Compound & Space group & Theory & Remark & Average electron effective mass [m0] \\
\hline
K$_{2}$BeGeCl$_{6}$ & #146 & optB86b-vdW & - & 0.88 \\
CaIn2PbBr6 & R3 & LDA & doubtful & 1.15 \\